| Compound | Symmetry | Functional | Result |
|---|---|---|---|
| Y₅TiN₆ | C2/m | DFT-r2SCAN | bulk resistivity times mean free path along the axis where the product is largest 30.1 ×10⁻¹⁶ Ω m² |
| Al₃Pu(BO₃)₄ | C2 | DFT-r2SCAN | calculated E_g^dir 1.09 eV; calculated E_g (with SOC) 0.94 eV |
| Ca2ZnMoN4 | Pmn21 | r2SCAN shifted to the HSE06 gap | long-wavelength refractive index 2.41; high-frequency dielectric constant ε_∞ 5.79; 589 nm refractive index 2.54; long-wavelength refractive-index anisotropy 0.108; birefringence Δn at 589 nm 0.154; Abbe number 13 |
| Ca₃Pt₂Ag | Cmmm | DFT-r2SCAN | imaginary part of the interband dielectric function at 3 eV 5.9; imaginary part of the interband dielectric function at 5 eV 4.1 |
| HfRhSi₂ | Pnma | DFT-r2SCAN | ω_p 2.88 eV; Fermi-surface rms average of v_F 3.38 ×10⁵ m/s; electrical resistivity times electron MFP 21.9 ×10⁻¹⁶ Ω m²; minimum unscreened plasma frequency 1.82 eV; largest principal value of ω_p 3.90 eV; resistivity–mean free path product along the best axis 12.8 ×10⁻¹⁶ Ω m² |
| NiPdF₅ | P1̄ | r2SCAN+U | width of the fully spin-polarized energy window below the VBM 0.13 eV; energy separation between the spin-up and spin-down conduction band minima 0.16 eV |
| RbK2MoO4 | Fmm2 | r2SCAN+U | net magnetic moment μ 0.00 Bohr magnetons per atom |
| BaSc₂Sb₂ | I4/mmm | r2SCAN+rVV10 | cell volume per atom 31.0 Å^3/atom |
| WFe₅Al₄ | P4/mmm | DFT-r2SCAN | K_0 139 GPa |
| Mg5Rh2Zn5 | C2/m | DFT-r2SCAN | E_f -0.27 eV per atom |
| Ta12O29(AsO4) | C2 | DFT-HSE06 | calculated electronic band gap 0.00 eV |
| K₃Cr₃TaSe₈ | R3̄m | r2SCAN+rVV10 | Cr 3d PDOS at E_F (states/eV/Cr atom) 0.17; Ta 5d PDOS at E_F (states/eV/Ta atom) 1.30; Se 4p PDOS at E_F (states/eV/Se atom) 0.057 |